compound & case & theory & remark & log10 of the forward rate constant in s⁻¹ (200 °C) & log10 of the forward rate constant in s⁻¹ (300 °C) & log10 of the forward rate constant in s⁻¹ (400 °C) & log10 of the backward rate constant in s⁻¹ (300 °C, per site at unit coverages) \\
\hline
the reaction N2H4* → 2 NH2* on Ru(0001) precovered with 1.9 chd per nm² & 1.59 nm² cell, chd: 1,3-cyclohexadiene & harmonic transition-state theory on rev-vdW-DF2 & this method missed its lab check on clean surfaces' barriers & 11.1 & 11.4 & 11.7 & -6.4 \\